DFT results

compound & space group & case & method & ΔE$_f$ [eV atom⁻¹] & lab value \\
\hline
(C6H2O2Cl2)(Br2) & P-1 & - & r²SCAN+D4 & -0.17 & - \\
KPt3B2 & P6/mmm & - & DFT (r2SCAN) & -0.32 & - \\
NaVO$_3$ & C2/c & - & r²SCAN+rVV10 & -2.38 & NaVO3 (monoclinic, C2/c): formation enthalpy -1145 kJ/mol, or -2.373 eV/atom (298 K) \\
K$_2$BaSn$_4$ & I4/mcm & - & DFT (PBE) & -0.38 & - \\
Ag2CuTaSe4 & P-42m & - & r²SCAN+rVV10 & -0.48 & - \\
Li2NbF6 & P-31m & - & DFT (PBE) & -2.99 & - \\
Cs$_2$V$_4$O$_{11}$ & C2/m & no spin & r²SCAN+U & -2.36 & - \\
RhPdAl$_2$ & P4/mmm & - & DFT (r2SCAN) & -0.99 & - \\
RbFePtF$_6$ & F-43m & - & r²SCAN+U & -2.17 & - \\
Pd$_3$AuS$_4$ & P4$_2$/m & - & DFT (r2SCAN) & -0.36 & - \\
Ce$_2$Sn$_5$Bi & I4/mmm & - & DFT (r2SCAN) & -0.52 & - \\
LaMgIr$_2$Si & P4/nmm & - & DFT (PBE) & -0.86 & - \\
CsRbPbSn & C2/c & - & DFT (r2SCAN) & -0.38 & - \\
Na$_2$CdO$_2$ & Pbcn & - & DFT (PBEsol) & -1.20 & - \\
Ba$_2$V$_3$HP$_6$O$_{22}$ & P-1 & - & r²SCAN+U & -2.69 & - \\
Ba3GaO3(BO3) & P-3 & no spin & r²SCAN+U & -2.81 & - \\
Na4(N3)I3 & R-3m & - & DFT (PBE) & -0.77 & - \\
Cs$_3$Mg$_2$F$_7$ & I4/mmm & - & hybrid DFT (HSE06) & -3.22 & - \\
YPt$_2$ & Cmcm & no spin & DFT (r2SCAN) & -1.22 & - \\
TiTa4SiC4 & P3m1 & no spin & DFT (PBE) & -0.63 & - \\
Fe2TaGa & Fm-3m & - & DFT (r2SCAN) & -0.15 & - \\
NiMn2Cl6 & Pnnm & - & r²SCAN+U & -1.40 & - \\
TaCoP & Pnma & - & DFT (r2SCAN) & -0.80 & - \\
HgCdSe$_2$ & I-42d & no spin & r²SCAN+rVV10 & -0.43 & - \\
Lu$_2$Rh$_{14}$In$_3$ & R-3m & - & DFT (r2SCAN) & -0.19 & - \\
double perovskite Ba$_2$MnMoO$_6$ & Fm-3m & - & r²SCAN+U+rVV10 & -2.68 & - \\
Cs$_2$PtI$_4$ & P4/mmm & - & r²SCAN+rVV10 & -1.07 & - \\
perovskite FeTiO$_3$ & Pnma & - & r²SCAN+U & -2.53 & FeTiO3 (ilmenite, R-3): formation enthalpy -288.5 kcal/mol, or -2.502 eV/atom \\
NaMoF$_4$ & P2/c & - & DFT (PBE) & -2.44 & - \\
Cs$_2$AuGaCl$_6$ & I4/mmm & no spin & r²SCAN+rVV10 & -1.58 & - \\
LiMn$_2$ScO$_4$ & Cmmm & - & r²SCAN+U & -2.61 & - \\
FeCl$_2$ & P6$_3$/mmc & - & r²SCAN+rVV10 & -1.05 & FeCl2 (lawrencite, R-3m): formation enthalpy -341.8 kJ/mol (298 K) \\